DFT results

Crystal, Space group, Case, Functional, Density of states within about 0.2 eV of the Fermi level [states/eV per atom], Mean Fermi velocity [10⁵ m/s]
NiAs-type NbS, "P6₃/mmc, no. 194", "ε_[112̄0] = -2.25%, uniaxial", DFT (LDA), 0.675, 5.124